Simulation summary

Task: estimate the r²SCAN ΔSCF on r²SCAN+rVV10 geometries result for a surface O atom (bonded to H and Si, and to Hf of the adsorbate; 0.1 Å above the adsorbate-free surface's top heavy atom) beside the adsorbed product of the step O-Hf(C5H5)(NMe2)2* + H → O-Hf(C5H5)(NMe2)* + HNMe2 (earlier: HfCp(NMe2)3 binds at O-H and loses NMe2 as HNMe2) on hydroxylated α-cristobalite SiO2(101) (single silanols, 4.9 OH/nm²) (adsorbed at a surface density of 0.61 × 10¹⁴ per cm²) (remark: its lab check passed, but had no case like this; the product may have lower forms; less sure, as electrons probably drifted into a level that the hole pulls down).
Answer: O 1s XPS binding energy referred to the vacuum level of the surface before adsorption and calibrated to a single measured peak 539.10 eV, O 1s binding energy shift relative to the substrate peak 1.13 eV and final-state (screening) contribution to the O 1s binding energy shift from the substrate line -0.14 eV

Q: What does r²SCAN ΔSCF on r²SCAN+rVV10 geometries give for a surface O atom (bonded to 2 Hf, and to Al of the adsorbate; accepting an H bond from O; 0.6 Å below the adsorbate-free surface's top heavy atom) beside intact adsorbed AlEt3 on hydroxylated (-111) surface of monoclinic HfO2 with 2.3 terminal and 2.3 bridging OH groups per nm² (adsorbed at a surface density of 0.76 × 10¹⁴ per cm²) (remark: its lab check passed, but had no case like this; a bond of the surface opens)?
A: The O 1s XPS binding energy referred to the vacuum level of the surface before adsorption and calibrated to a single measured peak is 535.32 eV, the O 1s binding energy shift relative to the substrate peak is 0.12 eV, the initial-state term of ΔE_B(O 1s) relative to the substrate line is -0.19 eV and the final-state (screening) contribution to the O 1s binding energy shift from the substrate line is 0.31 eV.

Q: What does r²SCAN ΔSCF on r²SCAN+rVV10 geometries give for a surface O atom (bonded to H and 2 Al, and to Ir of the adsorbate; donating 2 H bonds to O; level with the adsorbate-free surface's top heavy atom; one of 2 alike) beside the adsorbed product of the step O-H* + Ir(acac)3 → O-Ir(acac)2* + Hacac on (0001)-oriented α-Al2O3 with its surface hydroxylated to 15.3 bridging OH per nm² (adsorbed at a surface density of 0.73 × 10¹⁴ per cm²) (remark: its lab check passed, but had no case like this; the product may have lower forms)?
A: The O 1s XPS binding energy referred to the vacuum level of the surface before adsorption and calibrated to a single measured peak is 536.46 eV, the O 1s binding energy shift relative to the substrate peak is 2.22 eV, the initial-state term of ΔE_B(O 1s) relative to the substrate line is 2.03 eV and the final-state (screening) contribution to the O 1s binding energy shift from the substrate line is 0.19 eV.

Task: estimate the HSE06 ΔSCF on r²SCAN+rVV10 geometries result for a surface O atom (bonded to H and Ga, and to Si of the adsorbate; donating an H bond to O; 0.3 Å above the adsorbate-free surface's top heavy atom) beside intact adsorbed SiMe3Cl on a-InGaZnO4 with OH coverage of 6.9 nm⁻² (adsorbed at a surface density of 0.86 × 10¹⁴ per cm²) (remark: its lab check passed, but had no case like this; one small patch, and a learned potential made the glass; the surface is metastable, as it has a lower form; partly dissociated, with a bond stretched by over 18%; at best metastable, as a reacted form is lower).
Answer: O 1s XPS binding energy referred to the vacuum level of the surface before adsorption and calibrated to a single measured peak 537.48 eV and O 1s binding energy shift relative to the substrate peak 2.94 eV